## NaNS2O4F2 (P21/c)
r²SCAN results
electron effective mass m*: 0.65 m0

## monoclinic Cs₂BaCeSe₄ (P2/m)
r²SCAN+rVV10 results
electron effective mass m*: 21.00 m0

## AcPuN3 (C2/m)
r²SCAN results
electron effective mass m*: 4.00 m0

## monoclinic Ba₂GaGeP (P2₁/m)
r²SCAN+rVV10 results
electron effective mass m*: 0.47 m0

## BaMn2PN (Cmcm)
r²SCAN results
electron effective mass m*: 0.87 m0

## monoclinic C₁₄H₁₂Cl₄Sn (C2/c)
r²SCAN+rVV10 results
electron effective mass m*: 3.60 m0

## monoclinic KLi₃Np₂S₆ (C2/m)
r²SCAN results
electron effective mass m*: 11.00 m0

## Tl2AgZnF6 (I4/mmm)
r²SCAN results
electron effective mass m*: 2.40 m0

## monoclinic VSF₃ (P2₁/c)
r²SCAN+U results
electron effective mass m*: 12.00 m0

## monoclinic Tl₂PbZrSe₄ (C2/c)
r²SCAN+rVV10 results
electron effective mass m*: 0.35 m0

## rhombohedral Rb₃Tb₃TeS₈ (R-3m)
r²SCAN+rVV10 results
electron effective mass m*: 0.51 m0

## monoclinic C₆H₈Cl₂CuN₂ (C2/m)
r²SCAN+rVV10 results
electron effective mass m*: 27.00 m0